Computed values

| crystal | space group | theory | theoretical smallest valence-to-conduction band gap at the same k-point [eV] |
|---|---|---|---|
| rhombohedral Y3ScO6 | R-3, #148 | evGW0@r2SCAN | 6.480 |